DFT results

HSE06 predicts that F<sub>6</sub>KMnRb (F-43m) (all spins aligned parallel) has a largest spin moment on one atom of 2.889 μB.
PBEsol+U+D3(BJ)-ATM predicts that rhombohedral Gd<sub>6</sub>O<sub>12</sub>U has a largest spin moment on one atom of 6.826 μB.